First-principles data

Crystal & System & Method & Bader charge of O (ground state) [e] & Bader charge of O (with the core hole, counting its charge) [e] \\
\hline
α-cristobalite SiO2(101) with 4.9 Si-CH3 per nm² & surface O atom (bonded to 2 Si; 2.4 Å below the surface's top heavy atom; one of 8 alike) & r2SCAN on r2SCAN+rVV10 geometries & -1.63 & -0.91 \\